Computed values

(010) Al3P2As surface [Imm2], 11.7 Å thick / HSE06@PBE / calculated band gap: 1.73 eV
β-niobium subnitride / DFT (PBE) / density of electronic states g(E) within roughly 0.4 eV on either side of the Fermi level: 0.414 states/eV per atom
(010) BeZn2S2Se surface [Imm2], 5.6 Å thick / r2SCAN meta-GGA / calculated band gap: 2.70 eV
Sn2SiGe3 [P3m1], (11-20) surface, 4.2 Å film, hydrogen-capped / PET-OMat-S (machine-learned potential) / surface formation energy with respect to the bulk and H2 molecules: 0.215 J m-2
InAg3 [I4/mmm], (100) surface, 8.4 Å film / optB88-vdW (remark: doubtful: the k-mesh, or the interpolation on it, may be too coarse) / density of electronic states g(E) within roughly 0.2 eV on either side of the Fermi level: 0.365 states/eV per atom
In5GaP3As3 [Cm] / DFT (PBE) / E_f: -0.26 eV/atom
boron nitride (BN) [P-6m2], ultrathin sheet, 2 ML / PET-OMat-S (machine-learned potential) (remark: doubtful: it includes the strain energy of another functional's geometry) / cleavage energy Ecl: -0.07 J m-2
CsCl-type CaHg / r2SCAN meta-GGA / density of electronic states g(E) within roughly 0.4 eV on either side of the Fermi level: 0.562 states/eV per atom
PbGa2O4 [Ama2] / DFT (PBEsol) (remark: doubtful) / reciprocal of the direction-averaged inverse hole effective mass: 2.354 m_e
AlB2-type yttrium diboride, C_B, (0001)-oriented, in-plane biaxial strain of -1%, 1 of 16 sites doped / TPSS / density of electronic states g(E) within roughly 0.4 eV on either side of the Fermi level: 0.323 states/eV per atom
β-cobalt monoaluminide, neutral Co_Al, supercell of 32 atoms / DFT (PBEsol) / density of electronic states g(E) within roughly 0.4 eV on either side of the Fermi level: 0.617 states/eV per atom / spin polarization ratio near the Fermi energy: -13.43 % / net spin magnetic moment per cell: 2.983 Bohr magnetons / maximum site-projected spin moment: 1.531 Bohr magnetons
(100) MgTaNbO6 surface [P42nm], 7.2 Å thick / DFT (PBE) / calculated band gap: 2.78 eV
AsP2N5 [Cm] / SevenNet-0 (machine-learned potential) / E_f: 0.03 eV/atom
Pt2Ga3 [P-3m1], Ni_Pt, sublattice concentration 1/12 / DFT (PBEsol) / density of electronic states g(E) within roughly 0.4 eV on either side of the Fermi level: 0.230 states/eV per atom
Ni3Al2 [P4/mmm], Co substituting for Ni (next to 4 Al and 10 Ni), 1 in 24 / DFT (PBEsol) / substitution energy E_sub: 0.38 eV
Ag2In5 [C2/m] / r2SCAN meta-GGA / unit cell dimension a: 10.19 Å / cell length b: 4.430 Å / c-axis lattice parameter: 7.196 Å